{"formula": "SnGeO2", "sg": "Cm", "xc": "rev-vdW-DF2", "directionally averaged hole effective mass (harmonic mean) [mₑ]": 1.093}
{"formula": "YV3B4O12", "sg": "No. 155", "xc": "PBE+U", "volume [A^3/atom]": 10}
{"formula": "Zr3TiO8", "sg": "No. 121", "case": "(001) in-plane biaxial strain of +2%, no out-of-plane cell relaxation", "xc": "PET-OMat-S (machine-learned potential)", "E(ε) − E(0) [meV/atom]": 14.13, "mean in-plane normal stress in the tension-positive convention [GPa]": 9.585}
{"formula": "Mo2SSe2Te", "sg": "No. 156", "case": "P3m1-type order, 31% pairs of dissimilar atoms", "xc": "r²SCAN+D3(BJ)", "lattice parameter along the a axis [Å]": 3.322, "cell length c [Å]": 13.13, "crystallographic density Dx [g/cm³]": 6.744, "mean nearest-neighbour (NN) spacing [Å]": 2.523}
{"formula": "PdCoGe2", "sg": "No. 31", "xc": "rSCAN", "remark": "doubtful: it includes the strain energy of another functional's geometry", "formation enthalpy [eV atom⁻¹]": -0.2}
{"formula": "WMo2N3", "sg": "No. 164", "case": "+3% biaxial strain parallel to (0001)", "xc": "optB88-vdW", "density of electronic states g(E) within roughly 0.4 eV on either side of the Fermi level [states/eV per atom]": 0.471}
{"formula": "MgHfO3", "sg": "No. 221", "xc": "CHGNet 0.3.0 (machine-learned potential)", "volume [A^3/atom]": 13}
{"formula": "In3AlAs3Bi", "sg": "R3m", "xc": "DFT (PBEsol)", "crystallographic density Dx [g/cm³]": 5.753, "mean nearest-neighbour (NN) spacing [Å]": 2.632, "lattice parameter along the a axis [Å]": 4.324, "cell length c [Å]": 43.05, "average nearest-neighbor distance at the 4-coordinate Bi site [Å]": 2.793}